Simulation summary

Crystal	System	Theory	Remark	Defect-induced gain in Bader electrons of the electrode	Charge state of the Nb atom by Bader charge partitioning [e]
Nb on Hf's site in a stack of amorphous HfO2 between TiN(001) electrodes	d = 2.1 Å from the electrode's outermost plane, interface 1, 1 N + 5 O coordination, 8.6×10¹³ cm^-2	HSE06	one site in one model	-0.31	2.17